Simulation summary

When a surface Hf atom (bonded to 7 O; 2.0 Å below the adsorbate-free surface's top heavy atom) beside intact adsorbed Hf(NMe2)4 on HfO2(-111) (monoclinic, hydroxylated, 2.3 terminal OH + 2.3 bridging OH + 2.3 H2O per nm²) (adsorbed at a surface density of 0.76 × 10¹⁴ per cm²) is calculated with PBEsol ΔSCF on r2SCAN+rVV10 geometries (remark: its lab check passed, but had no case like this; at best metastable, as a reacted form is lower; a bond of the surface opens; less sure for a transition metal in a compound), the core-level Hf 4f7/2 binding-energy shift (relative to the substrate's own line) is 0.21 eV.
We ran DFT (r2SCAN) on an O atom (bonded to 3 Ga; 2.94 Å from the defect) at interstitial H (charge -1; as a hydroxyl; nearest metals Ga at 2.4 Å, Ga at 2.6 Å, Ga at 2.9 Å, Zn at 3.0 Å and Ga at 3.1 Å) in amorphous Ga-Zn mixed oxide with a molar Ga-to-Zn ratio of 2:1 (remark: not checked against measurements; a learned potential made the glass; metals trap two of the electrons; without the cell's charged background, about 0.2 eV higher per unit of positive charge; with the core hole its sign may differ) and found that its initial-state O 1s binding-energy shift (relative to its element's mean in the defect-free film) is 0.64 eV and its initial-state O 1s binding-energy shift (relative to the same atom without the defect) is -0.04 eV.
We ran DD-RSH-CAM on interstitial Pd in stibnite Sb2S3 [Pnma] (remark: a lower state may be missing; a further charge may be stable; this method missed its lab check) and found that its lowest stable charge is -2 e.
When Ni(C2H4)Cl* → NiCl* + C2H4* on Al-terminated NiAl(100) is calculated with rev-vdW-DF2 (remark: this method puts whole depositions too far uphill), the reaction energy (each species adsorbed separately) is -0.24 eV.